{"formula": "corundum-type Rh₂O₃", "xc": "r2SCAN meta-GGA", "EFG tensor eigenvalue V_zz for Rh [×10²¹ V/m²]": 0.136, "asymmetry parameter of the electric field gradient at Rh": 0.00, "EFG tensor eigenvalue V_zz for O [×10²¹ V/m²]": -5.36, "asymmetry parameter of the electric field gradient at O": 0.28, "O quadrupolar coupling constant C_Q (absolute value) [MHz]": 3.32, "maximum oxygen nuclear quadrupole resonance (NQR) frequency [MHz]": 0.981}
{"formula": "Sr2Ir2Al", "sg": "Immm", "xc": "r2SCAN meta-GGA", "EFG tensor eigenvalue V_zz for Sr [×10²¹ V/m²]": -10.4, "asymmetry parameter of the electric field gradient at Sr": 0.49, "Sr quadrupolar coupling constant C_Q (absolute value) [MHz]": 76.6, "maximum strontium nuclear quadrupole resonance (NQR) frequency [MHz]": 12.5, "EFG tensor eigenvalue V_zz for Al [×10²¹ V/m²]": 4.60, "asymmetry parameter of the electric field gradient at Al": 0.41}
{"formula": "Y3ONS2", "sg": "C2/m", "xc": "r2SCAN meta-GGA", "EFG tensor eigenvalue V_zz for O [×10²¹ V/m²]": -1.41, "asymmetry parameter of the electric field gradient at O": 0.89, "O quadrupolar coupling constant C_Q (absolute value) [MHz]": 0.875, "maximum oxygen nuclear quadrupole resonance (NQR) frequency [MHz]": 0.236, "EFG tensor eigenvalue V_zz for N [×10²¹ V/m²]": -1.73, "asymmetry parameter of the electric field gradient at N": 0.33}
{"formula": "Cs2 Pd1 Pt2 S4", "sg": "Fmmm", "xc": "r2SCAN+rVV10", "EFG tensor eigenvalue V_zz for Cs [×10²¹ V/m²]": -7.18, "asymmetry parameter of the electric field gradient at Cs": 0.35, "Cs quadrupolar coupling constant C_Q (absolute value) [MHz]": 0.595, "maximum cesium nuclear quadrupole resonance (NQR) frequency [MHz]": 0.126, "EFG tensor eigenvalue V_zz for S [×10²¹ V/m²]": -3.18, "asymmetry parameter of the electric field gradient at S": 0.80}
{"formula": "LaNi3Pt2", "sg": "Cmmm", "xc": "r2SCAN meta-GGA", "EFG tensor eigenvalue V_zz for La [×10²¹ V/m²]": 7.35, "asymmetry parameter of the electric field gradient at La": 0.46, "La quadrupolar coupling constant C_Q (absolute value) [MHz]": 36.6, "maximum lanthanum nuclear quadrupole resonance (NQR) frequency [MHz]": 7.67}
{"formula": "MnSO3", "sg": "R-3", "xc": "r2SCAN+U", "EFG tensor eigenvalue V_zz for Mn [×10²¹ V/m²]": -2.94, "asymmetry parameter of the electric field gradient at Mn": 0.77, "Mn quadrupolar coupling constant C_Q (absolute value) [MHz]": 23.4, "maximum manganese nuclear quadrupole resonance (NQR) frequency [MHz]": 6.44, "EFG tensor eigenvalue V_zz for S [×10²¹ V/m²]": -21.8, "asymmetry parameter of the electric field gradient at S": 0.01}
{"formula": "Ag1 Cs1 F3", "sg": "I4/mcm", "xc": "r2SCAN meta-GGA", "EFG tensor eigenvalue V_zz for Cs [×10²¹ V/m²]": -0.28, "asymmetry parameter of the electric field gradient at Cs": 0.00, "Cs quadrupolar coupling constant C_Q (absolute value) [MHz]": 0.023, "maximum cesium nuclear quadrupole resonance (NQR) frequency [MHz]": 0.005, "EFG tensor eigenvalue V_zz for Ag [×10²¹ V/m²]": -10.8, "asymmetry parameter of the electric field gradient at Ag": 0.19}
{"formula": "Co1 Ni2 Se6", "sg": "C2/m", "xc": "r2SCAN+rVV10", "EFG tensor eigenvalue V_zz for Ni [×10²¹ V/m²]": 1.32, "asymmetry parameter of the electric field gradient at Ni": 0.10, "Ni quadrupolar coupling constant C_Q (absolute value) [MHz]": 5.15, "maximum nickel nuclear quadrupole resonance (NQR) frequency [MHz]": 2.58, "EFG tensor eigenvalue V_zz for Co [×10²¹ V/m²]": 2.80, "asymmetry parameter of the electric field gradient at Co": 0.09}